Computed values

| formula | system | theory | remark | (10-10) facet area fraction [%] | (0001) facet area fraction [%] | (11-20) facet area fraction [%] |
|---|---|---|---|---|---|---|
| Wulff shape of wurtzite (P63mc) GaN | with water at a chemical potential of -1.5 eV from a free molecule's energy at 0 K, built from the faces (0001), (10-10), (11-20) | r²SCAN+rVV10 | not checked against measurements | 72 | 28 | 0.0 |